Calculated properties

PBE0-D3(BJ)//ωB97X-D3(BJ) predicts that gaseous Te(NCO)2 (name: bis(isocyanato)tellurium) (remark: not checked against measurements) has a vertical ionization energy of 8.73 eV, an adiabatic ionization energy of 8.44 eV, a vertical electron affinity of 0.80 eV, an adiabatic electron affinity of 2.64 eV and an anion vertical detachment energy of 3.88 eV.

DFT (r2SCAN) predicts that an In atom (bonded to 5 O; 3.39 Å from the defect) at interstitial H (charge +1; as a hydroxyl; nearest metals Zn at 2.4 Å, Zn at 2.5 Å, In at 2.5 Å, Zn at 2.5 Å and Ga at 2.6 Å) in amorphous In-Ga-Zn oxide (In:Ga:Zn = 5:1:6) (remark: not checked against measurements; a learned potential made the glass; without the cell's charged background, about 0.2 eV higher per unit of positive charge; with the core hole its sign may differ) has an initial-state In 1s binding-energy shift (relative to its element's mean in the defect-free film) of 0.28 eV and an initial-state In 1s binding-energy shift (relative to the same atom without the defect) of 0.13 eV.

r²SCAN-D4//ωB97X-D3(BJ) predicts that gaseous ReO2(OH) (name: hydroxodioxorhenium) (remark: not checked against measurements) has a vertical ionization energy of 9.42 eV, an adiabatic ionization energy of 9.22 eV, a vertical electron affinity of 1.12 eV, an adiabatic electron affinity of 1.76 eV and an anion vertical detachment energy of 2.21 eV.

DFT (r2SCAN) predicts that a Zn atom (bonded to 5 O; 3.64 Å from the defect) at interstitial H (charge -1; as a hydroxyl; nearest metals Zn at 2.4 Å, Zn at 2.5 Å, Ga at 2.5 Å, Ga at 2.5 Å and In at 2.8 Å) in amorphous InGaZnO4 (remark: such values missed their lab check; a learned potential made the glass; metals trap two of the electrons, and in HSE06 such forms are almost never as stable as charge +1) has a quadrupole coupling C_Q of ⁶⁷Zn of 31.2 MHz and a field-gradient asymmetry η of 0.66.

DFT (r2SCAN) predicts that an O atom (bonded to 1 In, 1 Ga and 1 Zn; to 1 In, 1 Ga and 2 Zn without the defect; 3.55 Å from the defect) at interstitial H (charge +1; as a hydroxyl; nearest metals Ga at 2.4 Å, Ga at 2.4 Å, Zn at 2.4 Å, Ga at 2.7 Å and Zn at 2.8 Å) in amorphous In-Ga-Zn oxide (In:Ga:Zn = 1:2:1) (remark: not checked against measurements; a learned potential made the glass; without the cell's charged background, about 0.2 eV higher per unit of positive charge; with the core hole its sign may differ) has an initial-state O 1s binding-energy shift (relative to its element's mean in the defect-free film) of -0.28 eV and an initial-state O 1s binding-energy shift (relative to the same atom without the defect) of -0.26 eV.

r²SCAN+rVV10 predicts that a C atom (bonded to 3 H and C) of intact adsorbed EtSH on hydroxylated monoclinic ZrO2(-111), with 4.5 bridging OH per nm² (coverage 0.75 per nm²) (remark: at best metastable, as a reacted form is lower) has a bond length C-H of 1.09 Å, a bond length C-C of 1.52 Å and a height above the adsorbate-free surface's top heavy atom of 2.3 Å.

PBE0-D3(BJ)//ωB97X-D3(BJ) gives gaseous Nb(OH) (name: hydroxoniobium) (remark: not checked against measurements) a vertical ionization energy of 6.90 eV, an adiabatic ionization energy of 6.60 eV, a vertical electron affinity of 0.51 eV, an adiabatic electron affinity of 0.55 eV and an anion vertical detachment energy of 0.56 eV.

DFT (PBEsol) predicts that the surface step with line direction [0001] on the (10-10) plane of hexagonal Ru (No. 194) (monolayer-high step on the unreconstructed (4-1-30) vicinal surface, 9.4 Å wide terraces with closely spaced top two planes, PBEsol minimum-energy edge termination with 7-fold coordinated Ru as its least coordinated atom) (remark: such dipoles came out smaller than the few measured ones) has a step dipole moment per period (positive if it lowers the work function) of 0.227 D.